Formula & Space group & System & Method & Result \\
\hline
rhombohedral ordered In$_{1.5}$Ga$_{0.5}$O$_3$ & R3 & - & DFT-PBEsol & softest optical mode frequency at q = 0 (negative if unstable) 125.8 cm⁻¹; one-third of the trace of the high-frequency dielectric tensor 5.019; long-wavelength index of refraction (isotropic average) 2.240; refractive index difference n$_e$ − n$_o$ -0.056 \\
delafossite YCuO$_2$ & R$\bar{3}$m & - & B1WC & calculated minimum vertical band gap 4.092 eV \\
monoclinic ordered Zr$_{0.5}$Ti$_{0.5}$S$_3$ & Pm & - & vdW-DF3-opt1 & calculated electronic band gap 0.55 eV \\
trigonal intermetallic CaScLi$_2$Ga$_2$ & P$\bar{3}$m1 & biaxially strained by +4.5% in the (0001) plane & DFT-r2SCAN & softest optical mode frequency at q = 0 (negative if unstable) 67.57 cm⁻¹ \\
rhombohedral CdPb$_3$S$_3$Se & R3m & - & sX-LDA & calculated electronic band gap 0.78 eV \\
orthorhombic yttrium cobalt carbide YCoC$_2$ & Amm2 & - & MACE-MPA-0 (machine-learned potential) & heat of formation -0.41 eV atom⁻¹ \\
orthorhombic Zn$_3$TeS$_2$ & I2$_1$2$_1$2$_1$ & - & MACE-MPA-0 (machine-learned potential) & volume per atom 21.0 Å^3/atom \\
NaRbBi2S4 & C2 & - & AM05 & electron effective mass 0.31 m₀ \\